We ran DFT (r2SCAN) on chalcopyrite magnesium germanium arsenide and found that its elastic constant C44 is 42.06 GPa, its highest zone-centre vibration of the computed cell is 294.6 cm⁻¹, its Poisson's ratio (Hill average) is 0.290, its longitudinal speed of sound in a polycrystal is 4.891 km/s, its transverse speed of sound in a polycrystal is 2.662 km/s and its elastic Debye temperature is 303.8 K.

When La2TeSeO6F2 in P1, no. 1 is calculated with DFT-PBEsol, the static dielectric constant is 9.3.